## Sc4SiS3 (I4/mmm)
r2SCAN results
magnetization M: 0.00 μB per atom